amorphous mixed oxide of indium, gallium and zinc in the atomic proportions 1:3:2, O atom (neighbours Ga at 1.86 Å (which has 4 O), Ga at 1.96 Å (5 O), Ga at 1.98 Å (4 O); 5.26 Å from the defect) at an O vacancy (charge +1; the missing O was bonded to 3 Ga; nearest metals Ga at 2.1 Å, Ga at 2.5 Å, Ga at 2.6 Å, Zn at 2.7 Å and Ga at 3.5 Å) | LAK on r2SCAN geometries (remark: a learned potential made the glass; this form is never the stable one in HSE06) | s-orbital spin population in the atom's PAW sphere 0.010 electrons | spin-up minus spin-down p occupancy of the atom's PAW sphere 0.098 electrons
B1 MgO, Mg vacancy defect neighboring Ti incorporated on the Mg sublattice, charge +2, spin 1, about C2v symmetry, nucleus: O with 6 Mg at 2.08 to 2.14 Å, 2.95 Å from the atom with the most spin, mean of 4 alike | DD-PBE0 on HSE06 geometries (remark: HSE06, which gave the structure, may spread the hole too far) | isotropic ¹⁷O HFCC -1.25 MHz | electron–nuclear dipolar coupling constant T for ¹⁷O (A∥ = A_iso + 2T) -2.24 MHz | ¹⁷O nuclear quadrupole coupling e²Qq/h -0.69 MHz | atomic spin population (Voronoi partitioning) 0.023 electrons
PdSi in Pnma, free-standing 1.36 nm diameter [010] nanowire, 34 atoms per repeat, as Pd17Si17, 300 K, current along the wire | RPBE on rescaled r2SCAN geometries (remark: not checked against measurements) | ballistic conductance G_b 8.06 G₀ | conductance per unit cross-section in the ballistic limit 0.419 ×10¹⁵ S/m² | ballistic conductance per area normalized to the bulk value 0.862 | σ/σ_bulk (same constant τ) 0.471
Ti in P63/mmc, Ir on Ti's site at the I2 stacking fault on (0001) | DFT-r2SCAN (remark: this method probably overstates the magnetism) | nearest-neighbor distance of Ir on the site nearest the fault plane 2.773 angstrom | d_NN(Ir) far from the fault 2.758 angstrom | relaxation volume Ω_rel in the bulk-like region distant from the fault -6.2 Å^3
argutite (GeO2), Hg incorporated on the Ge sublattice, total magnetization (μB): 0 for q = +2, 1 for q = +1 | HISS (remark: such values missed their lab check) | relaxation energy in charge state +2, from the equilibrium geometry of charge state +1 0.93 eV | Huang–Rhys factor for lattice relaxation after the charge-state change +1 → +2, evaluated in charge state +2 13 | effective mode energy in charge state +2, one-dimensional +2/+1 configuration coordinate 63 meV | relaxation energy in charge state +1, from the equilibrium geometry of charge state +2 1.06 eV | Huang–Rhys factor for lattice relaxation after the charge-state change +2 → +1, evaluated in charge state +1 15 | effective mode energy in charge state +1, one-dimensional +2/+1 configuration coordinate 65 meV
CH3CH(CH3)NCH(ads) → CH3C(CH3)NCH(ads) + H(ads) on NiSi(010) (Ni/Si termination, b < a < c) | optB88-vdW//rev-vdW-DF2 (remark: not checked against measurements) | reaction energy E_rxn, non-interacting separate adsorbates 0.15 eV
Si at the coincidence-site interface joining Cu(001) to TiN(001), 0.83 nm² of interface per solute atom, surface cell ratio 13:9, relative rotation 33.7°, residual TiN strain 1.5% / 1.5% | DFT-PBEsol (remark: the same calculation in r2SCAN missed its lab check; an idealized interface, with no sites tried inside the TiN) | Rice-Wang change in work of separation per solute atom, solute on the Cu fracture surface (negative if embrittling) -0.06 eV
Fe-doped 180° (010) domain wall (Fe on the Hf site) in the polar orthorhombic Pca2_1 phase of Hf0.5Zr0.5O2, X_2^- mode changes sign across the DW, polar layers unshifted (locally Pbca), [001] layered cation ordering, q = -1, site (0, 0, 0) in the nonpolar reference cell, 1 defect/53 Å² of DW, DW motion by O shifts across the cation plane | LDA on r2SCAN+rVV10 geometries (remark: not checked against measurements) | pristine-wall migration barrier for the same area of wall 0.766 eV
ZrO2(-111) (monoclinic, clean surface), surface Zr atom (bonded to 6 O, and to O of the adsorbate; 1.1 Å below the adsorbate-free surface's top heavy atom; one of 3 alike) beside reacted Ti(OiPr)4 (split into C9H21O3Ti (on O and Zr) and C3H7O (on Zr)), at a coverage of 0.56/nm² | HSE06 ΔSCF on r2SCAN+rVV10 geometries (remark: its lab check passed, but had no case like this; other products may be lower; less sure for a transition metal in a compound) | Zr 3d5/2 core-level shift with respect to the substrate line -0.03 eV
O4 Si1 Zr1 in I41/amd, no. 141, Si vacancy defect, charge 0, spin 1, about C1 symmetry, nucleus: Zr with 8 O at 2.03 to 2.46 Å, 3.39 Å from the atom with the most spin | DFT-HSE06 (remark: a lower, rearranged state exists; the state is in doubt; the isotropic part lacks core polarization) | b(⁹¹Zr) (axial hf coupling, A∥ = a + 2b) -1.43 MHz
gas-phase reaction Ru(C2H5)Cp(CO)2 + Si(OH)3(Si(OH)3) → Ru(Si(OH)3)Cp(CO)2 + Si(OH)3(CH2CH3), second reactant: a molecular model of an oxygen vacancy, which is an Si-Si bond; surface modeled: silica | PBE0-D3(BJ)//ωB97X-D3(BJ) (remark: not checked against measurements) | heat of reaction ΔH at 298 K -150.3 kJ/mol
hydroxylated m-HfO2(-111) slab carrying 2.3 terminal OH and 2.3 bridging OH groups per square nanometre, reaction O-H* + TiF4 → O-TiF3* + HF (first ligand exchange), 1.31 nm² supercell | transition-state theory on HSE06-D3(BJ)//r2SCAN+rVV10 (remark: r2SCAN+rVV10 missed its lab check on barriers) | log10(k/s⁻¹) from the adsorbed state at 100 °C 1.1 | log10(k/s⁻¹) from the adsorbed state at 200 °C 3.6 | log10(k/s⁻¹) from the adsorbed state at 300 °C 5.2 | log10(k/s⁻¹) from the adsorbed state at 400 °C 6.4